Calculated properties

| compound | symmetry | case | theory | remark | ionisation energy [eV] |
|---|---|---|---|---|---|
| S2 Se4 Sn2 V1 | No. 8 | two-dimensional crystal, 2-layer-thick film | HSE06+D3(BJ) | doubtful | 6.10 |